First-principles data

* W4Nb4AuBi9O36 in Pm: DFT-r2SCAN calculated density 8.40 g/cm³, energy above the convex hull of competing phases 62 meV atom⁻¹, E_coh 5.40 eV/atom
* Sc2MnAl3 in P63/mmc: DFT-r2SCAN calculated density 3.52 g/cm³, energy above the convex hull of competing phases -22 meV atom⁻¹, E_coh 4.18 eV/atom, density of states at the Fermi level 0.55 per eV per atom
* FeAs3 in P-1: DFT-r2SCAN calculated density 6.56 g/cm³, E_coh 3.37 eV/atom, density of states at the Fermi level 0.08 per eV per atom
* TaAg3Te2Se2 in F-43m: r2SCAN+rVV10 calculated density 6.23 g/cm³, energy above the convex hull of competing phases 75 meV atom⁻¹, E_coh 3.85 eV/atom
* Y6PtTe5 in P-3m1: r2SCAN+D4 calculated density 6.65 g/cm³, energy above the convex hull of competing phases 77 meV atom⁻¹, density of states at the Fermi level 0.57 per eV per atom
* TiNb4S4 in C2/m: DFT-r2SCAN calculated density 5.90 g/cm³, energy above the convex hull of competing phases 24 meV atom⁻¹, E_coh 5.81 eV/atom, density of states at the Fermi level 0.41 per eV per atom
* InCa3As3 in Pnma: r2SCAN+rVV10 calculated density 4.27 g/cm³, energy above the convex hull of competing phases -13 meV atom⁻¹, E_coh 3.83 eV/atom
* Pd2Y3 in R-3: DFT-r2SCAN calculated density 6.49 g/cm³, energy above the convex hull of competing phases 13 meV atom⁻¹, E_coh 4.84 eV/atom, density of states at the Fermi level 1.03 per eV per atom
* Zr8O7NS8 in P-4m2: DFT-r2SCAN calculated density 5.54 g/cm³, energy above the convex hull of competing phases 85 meV atom⁻¹, E_coh 6.49 eV/atom, density of states at the Fermi level 0.22 per eV per atom
* Ni24Zn8N7 in Pm-3m: DFT-r2SCAN calculated density 8.30 g/cm³, energy above the convex hull of competing phases 12 meV atom⁻¹, E_coh 4.19 eV/atom, density of states at the Fermi level 0.78 per eV per atom
* Sn3Fe4Hf4Sb in P-43m: DFT-r2SCAN calculated density 9.88 g/cm³, E_coh 4.91 eV/atom, density of states at the Fermi level 0.292 per eV per atom
* TaSr2Rb3O6 in C2/m: r2SCAN+rVV10 calculated density 5.72 g/cm³, energy above the convex hull of competing phases 2 meV atom⁻¹, E_coh 5.30 eV/atom